DFT results

1. short-circuited Mo(110)/Pca2_1-ZrO₂(001)/Mo(110) heterostructure, 8 cation planes thick, bcc Mo strained to fit the film, abrupt single-domain model, polarization counted from cubic fluorite, with 1/2 O added for each outermost cation at its top interface: LDA on r2SCAN+rVV10 geometries (remark: not checked against measurements) difference in electron barrier height averaged over both contacts (upward minus downward polarisation) 0.03 eV, energy difference between polarization states (up minus down) -0.14 J m⁻²